Simulation summary

ScAl [Pm-3m], Ar trapped at a vacancy of Al, Ar next to 8 Sc and 1 Al
functional: DFT-r2SCAN
remark: not checked against measurements
binding energy of interstitial Ar to the vacancy (positive if they attract, without zero-point energy): 3.33 eV
binding energy of interstitial Ar to the vacancy (positive if they attract, with zero-point energy): 3.35 eV